DFT results

## Cd6Se2Te3S in C2
PBEsol results
formation energy: -0.4 eV/atom

## CsZn4P3 in P4/mmm, +2.4% [001] uniaxial strain
PBEsol results
energy relative to the unstrained cell: 1.649 meV/atom
uniaxial stress, positive in tension: 1.244 GPa

## K2GeMoN4 in I-4
r²SCAN+rVV10 results
volume: 16 Å³/atom

## gamma-Ni2SiO4, biaxial ε_∥ = +3%, (111) plane
r²SCAN0 results
magnetic moment: 0.6 μB/atom

## VCu7 in Fm-3m
HSE06 results
elastic constant C44: 73.11 GPa
largest spin moment on one atom: 2.452 μB
Poisson's ratio (Hill average): 0.333
longitudinal speed of sound in a polycrystal: 4.678 km/s
transverse speed of sound in a polycrystal: 2.343 km/s
elastic Debye temperature: 336.2 K

## SrCa2SSe2 in Immm
PET-MAD-S 1.6 (machine-learned potential) results
volume: 27 Å³/atom

## Ni3Zn3Ge in R-3m
PBEsol results
remark: without LO-TO splitting
highest zone-center phonon: 293 cm-1

## Ni2PdIn in P4/mmm, lattice fixed to that of Ni2AuIn
HSE12s results
remark: doubtful; without LO-TO splitting
highest zone-center phonon: 227 cm-1

## AlNb2C2 in Immm
MS1 results
density of states within about 0.2 eV of the Fermi level: 0.413 states/eV per atom

## VRe2 in I4/mmm
HSE06 results
remark: without LO-TO splitting
highest zone-center phonon: 320 cm-1

## Cd4SnSe5 in Imm2
MACE-MPA-0+D3(BJ) (machine-learned potential) results
volume: 30 Å³/atom

## Mg2Al2Se3Te2 in P-3m1
PET-OMAD-S+D3(BJ) (machine-learned potential) results
elastic constant C44: 15.85 GPa
Poisson's ratio (Hill average): 0.277

## TiPtAl in P63/mmc
PBEsol results
volume: 15 Å³/atom

## BaSr3Mg2SbAs3 in Cm
r2SCAN results
remark: doubtful
static dielectric constant: 15

## Mg2ScZrAu2Cu2 in P-4m2
r2SCAN results
volume: 17 Å³/atom

## CGe3 in P-4m2
OFR2 results
formation energy: 0.5 eV/atom